Computed values

With transition-state theory on r2SCAN+rVV10, we obtain for the reaction O-H* + Hf(NMe2)4 → O-Hf(NMe2)3* + HNMe2 (Hf(NMe2)4 = tetrakis(dimethylamido)hafnium) at a full inhibitor layer of butylphosphonic acid (bound by BuPO3H2 + OH* → PC4H10O3* + H2O; 3.4 per nm²), less one molecule per cell, on OH-terminated amorphous SiO₂ (4.1 OH nm⁻²) (at a gas pressure of 10 Pa, in a 1.45 nm² simulation cell) (remark: not checked against measurements; a higher saddle may lie on the way; an unconfirmed saddle; one patch of a glass that a learned potential made; the slab has a lower form; with estimated vibrations) a log₁₀ of the Arrhenius prefactor for the surface reaction starting from the adsorbed state, in s⁻¹, at 250 °C of 13.1 and a log10 of the forward rate constant from the adsorbed state (s⁻¹) at 250 °C of 9.1.